Computed values

Calculations on Cd3HgTl4Cl4 (I-42m, No. 121) (+1.2% biaxial strain in the (001) plane) with r2SCAN yield a unit-cell edge length a of 6.240 angstrom, a unit cell dimension c of 18.56 angstrom, a crystal density of 6.881 g cm⁻³, a mean nearest-neighbor separation of 3.040 angstrom, a shortest Hg–neighbor distance in the first coordination shell of 3.120 angstrom and a longest Hg bond length in the first coordination shell of 3.120 angstrom.
Calculations on Sc3ZrTi2Co6 (Cmmm, No. 65) with PET-OMat-S (machine-learned potential) yield a polycrystalline shear wave velocity of 2.860 km/s and a Debye characteristic temperature from elastic data of 388.1 K.
Calculations on Pb3CdSnS5 (R3m) (-0.5% uniaxial strain along [0001]) with HSE06 (remark: without LO-TO splitting) yield a highest phonon wavenumber at q = 0 (without LO–TO splitting) of 247 cm-1.
With LDA, we obtain for TaOs3 (Pm-3m, No. 221) a volume of 14.4 Å^3/atom.
With vdW-DF3-opt2, we obtain for TiS2 (P42/mnm) (at 6 GPa) a DOS within ~0.2 eV of EF of 0.155 states/eV per atom.
With rVV10, we obtain for Ti2SSeTe2 (Pm) a volume of 24.7 Å^3/atom.
With r2SCAN+SOC, we obtain for SrAu2MgGe (Imm2, No. 44) a volume of 22.0 Å^3/atom.
Calculations on CaCdO2 (R-3m, No. 166) with PBEsol yield an electron band mass of 0.28 m0.